Computed values

When vanadium on the Si site in 3C-SiC [F-43m, cubic] (q = +1) is calculated with DFT (r2SCAN), the nearest-neighbor V–C distance (4 C atoms) is 1.92 Å and the stretching force constant between vanadium and each of its 4 nearest carbon atoms is 12.9 eV/Å².